Calculated properties

[rev-vdW-DF2//r²SCAN+rVV10] Si(111):H with one H per top Si, etch step (*Si)3SiBr + Br(g) → (*Si)2SiBr2 + *Si• (Br• breaking the Si-Si back bond), A = 1.15 nm² per surface cell (remark: r2SCAN+rVV10 missed its lab check on barriers; a barrierless path may exist; its electronic state is in doubt; semilocal DFT tends to lower or remove radicals' barriers; the etchant has already bound at the start; the saddle covers only part of the step; the saddle may be that of another motion): activation barrier in the reverse direction = -0.02 eV
[DFT-HSE06] CuAu-ordered GaAlAs2 [P-4m2, tetragonal], Ir-on-Al substitution, atomically ordered alloy, each species in equilibrium with its pure elemental phase (remark: a hybrid suits this metal reservoir poorly; not checked against measurements): formation energy in the +2 charge state with the Fermi level at the valence band maximum = 1.87 eV, formation energy in the -1 charge state with the Fermi level at the valence band maximum = 3.80 eV
[r²SCAN+rVV10] non-crystalline Si3N4 with surface concentrations [NH2] = 4.3 nm⁻² and [NH] = 4.3 nm⁻², etch step (*N)2(*NH)Si(NH2) + HF(g) → (*N)2SiF(NH2)···*NH2 (HF adding across the Si-N back bond (to *NH)), at the Si that starts bonded to N at 1.71, N at 1.71, N at 1.81 and N at 1.85 Å, 1.16 nm² cell (remark: one patch of a glass that a learned potential made; one site of one small amorphous model; the surface is metastable, as it has a lower form): pre-reaction highest occupied energy level of the slab with respect to vacuum = -4.52 eV, lowest unoccupied orbital energy of the initial slab on the absolute vacuum scale = -0.78 eV, change in surface-normal dipole per cell at the TS vs. the pre-reaction surface (outward positive) = -0.43 e Å, Hirshfeld charge at the saddle point on the Si atom taking part in the reaction = 0.55 e
[DFT-r2SCAN] In-Ga-Zn oxide (amorphous, 3:2:1 metal atomic ratio), In atom (neighbours O at 2.05, 2.06, 2.07 and 2.08 Å; nearest metal Zn at 3.11 Å; 4.8 Å from the defect) at an O vacancy (charge +1; the missing O was bonded to 1 In and 2 Ga; nearest metals Ga at 1.8 Å, Ga at 2.1 Å, In at 2.6 Å, Ga at 3.3 Å and Zn at 3.6 Å) (remark: not checked against measurements; a learned potential made the glass; it may ionize in a larger cell; this method's Ga and In couplings were 30 to 70% too small in two measured radicals; the isotropic part lacks core polarization; this form is never the stable one in HSE06): ¹¹⁵In hyperfine tensor average (Axx + Ayy + Azz)/3 = 131 MHz, weakest principal hyperfine coupling to the indium-115 nucleus = 129 MHz, second-strongest principal hyperfine coupling to the indium-115 nucleus = 129 MHz, largest-magnitude principal value of the ¹¹⁵In hyperfine tensor = 134 MHz